Within r²SCAN, an O atom (bonded to 1 In, 1 Ga and 1 Zn; to 2 In, 1 Ga and 1 Zn without the defect; 1.97 Å from the defect) at an O vacancy (charge +2; the missing O was bonded to 1 In, 1 Ga and 2 Zn; nearest metals Zn at 1.9 Å, Ga at 2.4 Å, Zn at 2.5 Å, In at 2.6 Å and Ga at 3.4 Å) in amorphous InGaZnO4 (remark: such values missed their lab check; a learned potential made the glass; includes a lasting rearrangement of the glass) is found to have a ¹⁷O QCC (C_Q) of 4.85 MHz and a ηQ of 0.85.